Simulation summary

wurtzite GaN, F_{N} defect, total spin moment of 0 μB in the +2 charge state and 1 μB in the +1 charge state by r²SCAN (remark: one charge is never the lowest (negative U); one vibration describes it poorly; such barriers missed their lab check, and real ones can be far lower) -> classical hole-capture energy barrier from the crossing of the configuration-coordinate curves, initial charge +1 0.32 eV
baddeleyite-type HfO₂, N_{O} defect, 3-fold Hf-coordinated O site, mean distance 2.08 Å, total magnetic moment 0 μB for q = +3 and 1 μB for q = +2, metastable configuration for q = +3 by HSE06 (remark: one charge is never the lowest (negative U); a lower electronic state was found; the host also self-traps holes; such barriers missed their lab check, and real ones can be far lower) -> classical hole-capture energy barrier from the crossing of the configuration-coordinate curves, initial charge +2 0.14 eV, hole capture barrier from Marcus theory (initial charge state +2) 0.14 eV
diamond cubic Si in No. 227, C_{Si}–Zn_{Si} pair, total spin moment of 1 μB in the -1 charge state and 0 μB in the -2 charge state by DD-r²SCAN (remark: the carrier changes its orbital on the way; from an extrapolated curve; such barriers missed their lab check, and real ones can be far lower) -> classical hole-capture energy barrier from the crossing of the configuration-coordinate curves, initial charge -2 0.70 eV
4H-SiC, F_{C}–v_{Si} pair, C at the h site, Si at the k site, total moment 0 μB for q = -1 and 1 μB for q = -2, metastable geometry for q = -2 by DD-r²SCAN (remark: a lower electronic state was found; from an extrapolated curve; such barriers missed their lab check, and real ones can be far lower) -> classical electron trapping barrier from configuration-coordinate potential energy curves, defect charge -1 before capture 0.02 eV
baddeleyite (ZrO₂), Te_{O} defect, 3-fold Zr-coordinated O site, mean distance 2.09 Å, total magnetic moment 1 μB for q = +3 and 0 μB for q = +2, metastable configuration for q = +3 by HISS (remark: it has rearranged away from the named sites; one charge is never the lowest (negative U); such barriers missed their lab check, and real ones can be far lower) -> classical electron trapping barrier from configuration-coordinate potential energy curves, defect charge +3 before capture 1.54 eV, electron capture barrier from Marcus theory (initial charge state +3) 1.72 eV
beta-Si₃N₄ in No. 176, Cᵢ defect, spin magnetic moments of 1 and 0 μB in charge states -1 and -2, respectively, metastable in charge state -2 by DD-r²SCAN (remark: one vibration describes it poorly; such barriers missed their lab check, and real ones can be far lower) -> classical electron trapping barrier from configuration-coordinate potential energy curves, defect charge -1 before capture 1.70 eV, electron capture barrier from Marcus theory (initial charge state -1) 0.20 eV, hole capture barrier from Marcus theory (initial charge state -2) 1.51 eV
Ga1 In1 O4 Zn1 in No. 10, Sn_{Ga}–Hᵢ pair, ordered cation arrangement, net magnetization 1 μB (q = +1), 0 μB (q = 0), local-minimum rather than ground-state structure for q = 0 by DD-r²SCAN (remark: one charge is never the lowest (negative U); the pair isn't bound at some charges; one vibration describes it poorly; such barriers missed their lab check, and real ones can be far lower) -> classical electron trapping barrier from configuration-coordinate potential energy curves, defect charge +1 before capture 0.04 eV, classical hole-capture energy barrier from the crossing of the configuration-coordinate curves, initial charge 0 1.34 eV
alpha-quartz SiO₂ in No. 154, S_{O}–v_{O} pair, spin magnetic moments of 1 and 0 μB in charge states +1 and 0, respectively, metastable in charge state +1 by HISS (remark: one charge is never the lowest (negative U); from an extrapolated curve; such barriers missed their lab check, and real ones can be far lower) -> classical hole-capture energy barrier from the crossing of the configuration-coordinate curves, initial charge 0 0.38 eV
beta-Ga2O3 in C2/m, Ag on Ga's site, on the Ga site with 6 O neighbours at a mean 2.00 Å, net spin 1 μB at charge -1 and 0 μB at charge -2 by DD-r²SCAN (remark: such barriers missed their lab check, and real ones can be far lower) -> classical electron trapping barrier from configuration-coordinate potential energy curves, defect charge -1 before capture 0.00 eV, electron capture barrier from Marcus theory (initial charge state -1) 0.00 eV
HfSiO4 in I41/amd, vacancy of Hf, net spin 1 μB at charge -3 and 0 μB at charge -4 by r²SCAN (remark: one charge is never the lowest (negative U); less sure for a partly filled level; a real capture probably passes through an excited state; from an extrapolated curve; such barriers missed their lab check, and real ones can be far lower) -> classical hole-capture energy barrier from the crossing of the configuration-coordinate curves, initial charge -4 0.37 eV